Computed values

| compound | symmetry | case | method | theoretical band gap E<sub>g</sub> [eV] | experiment |
|---|---|---|---|---|---|
| LiZrPtIn | F-43m | +2% biaxial strain in the (001) plane | DD-PBE0 | 1.22 | - |
| MgZrN<sub>2</sub> | I4<sub>1</sub>/amd | (001) biaxial strain, ε = -3% | PBEsol | 0.53 | - |
| chalcopyrite CuGaTe2 | I-42d | - | LDA | 0.17 | band gap = 1.24 eV (300 K, p-type) |
| Sr<sub>2</sub>AuP | R3m | - | PBEsol0 | 1.50 | - |
| BaSr2W2O9 | R3m | - | HSE06 | 4.05 | - |
| BeZn<sub>5</sub>S<sub>4</sub>Te<sub>2</sub> | Cm | - | DD-r2SCANH | 2.33 | - |
| FeRu<sub>3</sub>Ga<sub>12</sub> | Amm2 | (001) biaxial strain, ε = +3.6% | LAK | 0.70 | - |
| Mg<sub>2</sub>Sc<sub>2</sub>Ag<sub>3</sub> | R-3m | same cell size and shape as Mg<sub>2</sub>Sc<sub>2</sub>Pt<sub>3</sub> | rSCAN | 0.00 | - |
| In3Al2N2P3 | R3m | - | TPSS | 0.00 | - |
| monoclinic Al₂GaInP₂Sb₂ | Pm | - | PBEsol | 0.17 | - |
| LiNbOsPb | F-43m | same cell size and shape as LiNbOsSn | N12 | 0.41 | - |
| Sn<sub>3</sub>Ge<sub>4</sub>C<sub>3</sub> | Cm | - | LDA | 0.00 | - |